DFT results

## monoclinic Ge4 Ir1 Pt2 (C2/m, monoclinic)
r²SCAN results
resistivity–mean free path product along the worst axis: 56.8 ×10⁻¹⁶ Ω m²

## LaNiHf2N4 (Cmcm)
r²SCAN results
resistivity–mean free path product along the worst axis: 100 ×10⁻¹⁶ Ω m²
charge-current spin polarization Pj: -82 %

## rhombohedral Ni3 Si1 Ta2 (R-3m, rhombohedral)
r²SCAN results
resistivity–mean free path product along the worst axis: 16.9 ×10⁻¹⁶ Ω m²
charge-current spin polarization Pj: 17 %

## Rh4Sb3As (Pm)
r²SCAN results
resistivity–mean free path product along the worst axis: 27.8 ×10⁻¹⁶ Ω m²

## tetragonal As2 Ba1 Cu2 (P4/nmm, tetragonal)
r²SCAN results
resistivity–mean free path product along the worst axis: 76.1 ×10⁻¹⁶ Ω m²

## tetragonal Ca4 Pd1 Zn1 (P4/mmm, tetragonal)
r²SCAN results
resistivity–mean free path product along the worst axis: 20.4 ×10⁻¹⁶ Ω m²

## V4BC2 (Cmcm)
r²SCAN results
resistivity–mean free path product along the worst axis: 21.5 ×10⁻¹⁶ Ω m²

## orthorhombic Ga1 Ni1 Pd1 (Pnma, orthorhombic)
r²SCAN results
resistivity–mean free path product along the worst axis: 23.3 ×10⁻¹⁶ Ω m²

## monoclinic Al7 Au4 Mg3 (C2/m, monoclinic)
r²SCAN results
resistivity–mean free path product along the worst axis: 19.4 ×10⁻¹⁶ Ω m²

## orthorhombic Al9 Sc11 Zn4 (Cmmm, orthorhombic)
r²SCAN results
resistivity–mean free path product along the worst axis: 54.6 ×10⁻¹⁶ Ω m²
charge-current spin polarization Pj: 5 %

## monoclinic Bi1 Ir1 Sc4 (P21/m, monoclinic)
r²SCAN results
resistivity–mean free path product along the worst axis: 52.3 ×10⁻¹⁶ Ω m²
charge-current spin polarization Pj: 26 %

## monoclinic Cd1 O6 Ru1 Sr2 (C2/m, monoclinic)
r²SCAN results
resistivity–mean free path product along the worst axis: 66.3 ×10⁻¹⁶ Ω m²
charge-current spin polarization Pj: 100 %

## Mg3AgGa4 (Immm)
r²SCAN results
resistivity–mean free path product along the worst axis: 19.8 ×10⁻¹⁶ Ω m²

## hexagonal As1 Ni1 Ti1 (P-62m, hexagonal)
r²SCAN results
resistivity–mean free path product along the worst axis: 236 ×10⁻¹⁶ Ω m²

## hexagonal Al1 B6 Nb2 (P6/mmm, hexagonal)
r²SCAN results
resistivity–mean free path product along the worst axis: 11.9 ×10⁻¹⁶ Ω m²

## monoclinic Bi4 Ca3 Pd7 (C2/m, monoclinic)
r²SCAN results
resistivity–mean free path product along the worst axis: 34.7 ×10⁻¹⁶ Ω m²

## monoclinic Al3 C3 Hf2 Nb4 (C2/c, monoclinic)
r²SCAN results
resistivity–mean free path product along the worst axis: 41.1 ×10⁻¹⁶ Ω m²

## orthorhombic Nb1 Rh1 Ta2 (Ama2, orthorhombic)
r²SCAN results
resistivity–mean free path product along the worst axis: 17.0 ×10⁻¹⁶ Ω m²

## monoclinic Ba1 Mg6 Zn3 (P21/m, monoclinic)
r²SCAN results
resistivity–mean free path product along the worst axis: 29.6 ×10⁻¹⁶ Ω m²

## Sc2TiAl3 (Imma)
r²SCAN results
resistivity–mean free path product along the worst axis: 48.5 ×10⁻¹⁶ Ω m²

## rhombohedral Cu3 Se1 Te3 Ti1 (R3m, rhombohedral)
r²SCAN+rVV10 results
resistivity–mean free path product along the worst axis: 29.3 ×10⁻¹⁶ Ω m²

## rhombohedral Al7 Au3 Dy1 (R-3c, rhombohedral)
r²SCAN results
resistivity–mean free path product along the worst axis: 65.6 ×10⁻¹⁶ Ω m²

## hexagonal C2 S1 Se1 Ti4 (P-6m2, hexagonal)
r²SCAN results
resistivity–mean free path product along the worst axis: 42.8 ×10⁻¹⁶ Ω m²

## monoclinic Nb4 Sn1 Ta1 (C2/m, monoclinic)
r²SCAN results
resistivity–mean free path product along the worst axis: 18.6 ×10⁻¹⁶ Ω m²